First-principles data

## Sr8PtAgAu2 (space group P2/m)
DFT-r2SCAN results
average atomic basin volume of strontium from Bader analysis: 30.5 Å3
average atomic basin volume of platinum from Bader analysis: 60.1 Å3
average atomic basin volume of silver from Bader analysis: 63.1 Å3
average atomic basin volume of gold from Bader analysis: 63.9 Å3